DFT results

According to r2SCAN+rVV10, P4/nmm ZrS(001) on Fm-3m CdO(100) has a shortest distance across the interface of 1.90 Å and an interface dipole (ID) of -0.454 eV.
At the r2SCAN+rVV10 level, a GeSb2Te4(0001) [R-3m]/CsO(010) [Immm] junction shows an ideal work of separation of 0.391 J/m^2, a shortest distance across the interface of 3.55 Å and an interface dipole (ID) of 1.83 eV.
According to r2SCAN+rVV10, Ir(111)/ZrNCl monolayer has an unrelaxed work of adhesion of 0.379 J/m^2, an interfacial spacing of 3.35 Å, a work function Φ of the contact of 5.63 eV and a vacuum level (VL) shift due to the added sheet of -0.582 eV.
According to r2SCAN+rVV10, a Bi4Se3(0001) [R-3m]/SrO(100) [Fm-3m] junction has a shortest distance across the interface of 3.32 Å and an interface dipole (ID) of 0.932 eV.
At the r2SCAN+rVV10 level, a NbB(111) [Cmcm]/Zn2PN3(100) [Cmc21] junction shows a shortest distance across the interface of 1.56 Å and an interface dipole (ID) of 0.252 eV.
According to r2SCAN+rVV10, a RbDyO2(0001) [R-3m]/Ge4As2Te7(0001) [R-3m] junction has an ideal work of separation of 0.317 J/m^2, a shortest distance across the interface of 3.75 Å and an interface dipole (ID) of -2.56 eV.
According to r2SCAN+rVV10, Fm-3m GeTe(110) on Fddd Sc2Te3(001) has an ideal work of separation of 0.836 J/m^2, a shortest distance across the interface of 2.98 Å and an interface dipole (ID) of -0.182 eV.
According to r2SCAN meta-GGA, Cd in Cu at 650 K has a ΔG_seg at grain boundaries of -0.498 eV, a GB segregation energy at the energetically preferred site of -0.812 eV and a volume change per solute atom of 8.48 Å^3.
According to a dielectric-dependent hybrid + spin-orbit coupling, PbGe0.75Zr0.25O3/CaHfO3 on AgNbO3(001) has a valence band step from the second layer to the first layer of 0.980 eV, a calculated band gap Eg of the first layer of 3.25 eV and a calculated band gap Eg of the second layer of 6.72 eV.
At the r2SCAN+rVV10 level, an In(101) [I4/mmm]/Y3Ge5(001) [Fdd2] junction shows an ideal work of separation of 1.35 J/m^2, a shortest distance across the interface of 2.73 Å and a ΔΦ (film relative to the substrate) of -0.485 eV.
According to r2SCAN+rVV10, a Co2MnGe(110) [Fm-3m]/InGaP2(100) [P-4m2] [zincblende (110)] junction (remark: this method failed a lab check: work of separation) has an ideal work of separation of 2.42 J/m^2.
According to r2SCAN+rVV10 with HSE06 band edges, Fm-3m Ag(111) on Pnma BaSi2O5(100) (remark: this method failed a lab check: a barrier's change between two metals on one substrate) has a barrier height ΦBn of 3.69 eV and a barrier height ΦBp of 3.00 eV.
At the r2SCAN+rVV10 level, P-3m1 Nd2O2Se(0001) on P4/nmm LaOF(101) shows an ideal work of separation of 2.00 J/m^2, a shortest distance across the interface of 2.29 Å and an interface dipole (ID) of -0.0690 eV.
At the r2SCAN+rVV10 with HSE06 band edges level, Pa-3 ZnSe2(100) on F-43m HoNiSb(100) (remark: 4f levels left out) shows a valence band step from the substrate to the film of -0.580 eV and a conduction band step from the substrate to the film of 0.659 eV.
At the r2SCAN+rVV10 level, R-3m RbHoSe2(10-14) on P-43m Cu3VS4(110) shows an ideal work of separation of 0.825 J/m^2, a shortest distance across the interface of 2.26 Å and an interface dipole (ID) of -0.669 eV.
At the r2SCAN+rVV10 level, a RuO2(100) [P42/mnm]/Ni(110) [Fm-3m] junction shows an ideal work of separation of 2.70 J/m^2, a shortest distance across the interface of 1.85 Å and a ΔΦ (film relative to the substrate) of 1.51 eV.